According to r2SCAN, B interstitial at the coincidence-site-lattice interface between Al3Sc(111) and O-terminated α-SiO2(0001) (quartz) (preferred site, area per solute 0.87 nm², surface cell ratio 3:4, relative rotation 30°, residual SiO2 strain 1.7% / 1.7%) (remark: an idealized interface, with no sites tried inside the SiO2; the partner has distorted; a lower structure may exist) has a shortest B-Al distance from the solute of 2.16 Å, a shortest B-Sc distance from the solute of 2.72 Å, a Bader charge of the B solute of -3.45 e and a Voronoi volume of the B solute of 12.7 Å³.